DFT (r2SCAN) predicts that Ti2Fe3S4 (space group Cm) (remark: doubtful) has an average distance d_avg from Ti to the 5 nearest atoms of 2.486 Å and an average distance d_avg from Fe to the 5 nearest atoms of 2.457 Å.
DFT (r2SCAN) gives SrTiO3 (space group P21/m) an average distance d_avg from Ti to the 5 nearest atoms of 1.916 Å.